Computed values

| Formula | Space group | Theory | Remark | Result |
|---|---|---|---|---|
| LaYInSn | Amm2 | r²SCAN | metallic, and in good metals electrons carry most of the heat | B/G ratio 1.73; longitudinal sound velocity vL 4.10 km/s; transverse elastic wave velocity vt 2.34 km/s; average sound velocity 2.60 km/s; θ_Debye 248 K; minimum phonon thermal conductivity 0.50 W m-1 K-1 |
| CoLaY | P21/m, No. 11 | r²SCAN | - | average Bader charge of La 0.48 e; average Bader charge of Y 1.18 e; average Bader charge of Co -1.66 e |
| AlCuGaZr | Pmmm, No. 47 | r²SCAN | - | 400–700 nm absorption cross section per volume of a sphere in water in the small-particle limit 13 μm²/μm³; 700–1350 nm absorption cross section per volume of a sphere in water in the small-particle limit 7.2 μm²/μm³ |
| Fr4O5Rh | I4, No. 79 | r²SCAN | - | E_above_hull 14 meV per atom; crystal density 7.29 g/cm^3; E_form (SOC) -1.141 eV atom⁻¹ |
| Ga2Pt4Zn5 | P2/m, No. 10 | r²SCAN | - | shortest Pt–Ga distance 2.54 Å; shortest Pt–Zn distance 2.59 Å |
| AlCu4ScTiZn | P4/mmm, No. 123 | r²SCAN | - | scandium 3d occupation number per atom 2.2; mean energy of the filled scandium 3d states measured from the Fermi level -2.17 eV; titanium 3d occupation number per atom 3.1; mean energy of the filled titanium 3d states measured from the Fermi level -2.03 eV; copper 3d occupation number per atom 9.7; mean energy of the filled copper 3d states measured from the Fermi level -3.55 eV |
| CuMg2Zn3 | P63/mmc, No. 194 | r²SCAN | - | CIELAB lightness L* 89; CIELAB a* 0.00; b* value 0.00; metric chroma C*ab 0.00 |
| Pd5Rh4Si4 | I4/m, No. 87 | r²SCAN | - | imaginary dielectric function ε2 (interband only) at 3 eV 12; imaginary dielectric function ε2 (interband only) at 5 eV 6.7 |
| CuNdO8W2 | P-1, No. 2 | r²SCAN | - | bulk elastic modulus 91 GPa |
| Au3Fe | P4/mmm, No. 123 | r2SCAN with spin–orbit coupling | - | MAE density 0.94 MJ/m³; MAE 0.38 meV per magnetic atom |
| Br6CdRb4 | R-3c, No. 167 | HSE06 | - | theoretical direct band gap 4.57 eV; theoretical band gap with SOC 4.42 eV |
| ScZrInAl | P4mm | r²SCAN | - | EFG tensor eigenvalue Vzz for Al -2.88 ×10²¹ V/m²; asymmetry parameter η of the Al EFG tensor 0.00; magnitude of the Al quadrupole coupling constant 10.2 MHz; frequency of the uppermost Al NQR line 3.06 MHz |
| AgF6Na2Tl | R3, No. 146 | r²SCAN | - | formation energy per atom -2.23 eV atom⁻¹ |
| WPd12Al3 | P4/mmm | r²SCAN | - | unscreened Drude plasma frequency ħω_p 2.90 eV; smallest principal Drude plasma energy ħω_p 1.84 eV; localized surface plasmon resonance quality factor −ε1/ε2 at 633 nm 0.20; solar absorptance αs (opaque) 37 %; visible light transmittance of a 10 nm film 16 %; width of the photon-energy range with hyperbolic dispersion 0.00 eV |
| MnPaS6Sr2 | P21/c, No. 14 | HSE06 | - | theoretical direct band gap 0.79 eV |
| ReZr2 | P42/mnm, No. 136 | r²SCAN | - | DOS at the Fermi level 0.92 per eV per atom |